Simulation summary

Calculations on the Sr_Hf defect in baddeleyite-type HfO2 (N↑ − N↓ equivalent to 2 μB at q = +2 and 1 μB at q = +1, higher-lying local minimum at q = +2) with HSE06 (remark: the host also self-traps holes; such energies were too low in their lab check) yield a vertical photoionization energy (hole release from charge +2) of 1.72 eV.